DFT results

Formula  Method  Remark  Result
amorphous Ge37Si28Sb5Se30  r2SCAN with HSE06's shift  a learned potential made the glass; this method failed a lab check: Tauc gap, between like materials  theoretical Tauc bandgap E_g 0.822 eV
amorphous Ge44Sb17Se39  r2SCAN+rVV10  a learned potential made the glass  gravimetric density 5.072 g/cm3; modulus of elasticity in tension 36.0 GPa; average number of nearest neighbors per atom 3.09; average bond length 2.536 Å; energy of formation -0.0540 eV per atom